Simulation summary

- unmodified α-MoO<sub>3</sub>(010) surface, ligand transfer O* + SOBr2 → O-SOBr* + Br*, which hands Br to a top Mo atom (originally bonded to 6 O), A = 1.29 nm² per surface cell: RPBE//r²SCAN+rVV10 (remark: not checked against measurements; the slab may be too thin) E<sub>ads</sub> before reaction (negative = bound) 0.35 eV, reaction energy with the separated reactants as the zero of energy 2.13 eV
- m-hafnium oxide, substitutional Nb on the Hf site next to an O vacancy, charge -1, spin 1, on the O site with 4 Hf at a mean 2.20 Å, about C1 symmetry, nucleus: Hf with 7 O at 2.04 to 2.26 Å, 3.41 Å from the atom with the most spin: r²SCAN on HSE06 geometries (remark: hardly checked against measurements for such a metal; the isotropic part lacks core polarization) A<sub>iso</sub>(¹⁷⁷Hf) 8.62 MHz, ¹⁷⁷Hf anisotropic hyperfine parameter b (A∥ = a + 2b) -0.18 MHz
- hexagonal lanthanum oxide, substitutional Ni on the La site, charge -2, spin 1/2, about C1 symmetry, nucleus: Ni with 3 O at 1.94 to 2.10 Å and 2 La at 3.00 to 3.02 Å, part of the defect and with the most spin: HSE (remark: transition-metal guests' couplings missed their lab check; much of the isotropic part may be the PAW potential's error; the orbital term is left out, and may be large) ⁶¹Ni isotropic hyperfine coupling constant a<sub>iso</sub> 56.4 MHz
- gallium phosphide, substitutional Si on the Ga site next to substitutional Si on the Ga site, charge +1, spin 1/2, about C2v symmetry, nucleus: Si with 4 P at 2.28 to 2.31 Å, part of the defect and with the most spin, mean of 2 alike: PBEsol on HSE06 geometries site spin magnetisation (Voronoi-cell integration) 0.138 electrons